Computed values

Within Vashishta (force field), wurtzite carborundum (initialized in the wurtzite phase) is found to have a total energy with respect to the R3m structure of 10.03 meV/atom.